Calculated properties

Calculations on amorphous W70Si20P10 with r2SCAN (remark: a learned potential made the glass; not converged) yield an absolute Seebeck coefficient at 300 K of -1.9 μV K⁻¹.

With r2SCAN, we obtain for a-Ni63B37 (remark: a learned potential made the glass; not converged) an absolute Seebeck coefficient at 300 K of 2.8 μV K⁻¹.

Calculations on a-Ni54Ti27Mo19 with r2SCAN (remark: a learned potential made the glass; not converged) yield an absolute Seebeck coefficient at 300 K of 1.4 μV K⁻¹.

With r2SCAN, we obtain for amorphous Cu64Y23Ti13 (remark: a learned potential made the glass; not converged) an absolute Seebeck coefficient at 300 K of 4.5 μV K⁻¹.